Calculated properties

Compound  Symmetry  Functional  Computed band gap [eV]  expt.
CoBe$_4$Si  F$\bar{4}$3m  r2SCAN meta-GGA  0.00  -
LiSc$_2$Al$_5$  I4/mmm  r2SCAN+rVV10  0.00  -
LiTaIrIn  F$\bar{4}$3m  r2SCAN meta-GGA  1.17  -
Au$_3$Cr$_7$O$_{12}$  P6$_3$/mcm  r2SCAN+U  1.65  -
LiLuPt$_3$Be$_{13}$  Imm2  r2SCAN meta-GGA  0.44  -
CdBe$_4$Te$_5$  P$\bar{4}$m2  HSE06 hybrid DFT  2.30  -
PtS$_2$  R$\bar{3}$m  DD-r2SCANH with spin-orbit coupling  1.72  PtS2 (P-3m1): band gap = 0.95 eV
ordered BeGe$_{0.5}$Si$_{0.5}$P$_2$  Pc  evGW0  2.13  -
RbZn$_2$InO$_4$  R$\bar{3}$m  HSE06 hybrid DFT  2.99  -
Mg$_4$HfN$_4$  Cmcm  HSE06 hybrid DFT  2.87  -
TeSe$_2$  P$\bar{1}$  HSE06 hybrid DFT  0.66  -
Cs$_2$In$_2$O$_3$  Pnc2  an optimally tuned hybrid with spin-orbit coupling  2.88  -
Zn$_4$H$_2$SCl$_4$  I4$_1$/amd  HSE06 hybrid DFT  4.80  -
LaMnB4  Cmmm  r2SCAN meta-GGA  0.00  -
CuCl$_2$  Pbca  r2SCAN meta-GGA  0.88  -
MoB$_3$As$_5$  P3m1  HSE06 hybrid DFT  0.82  -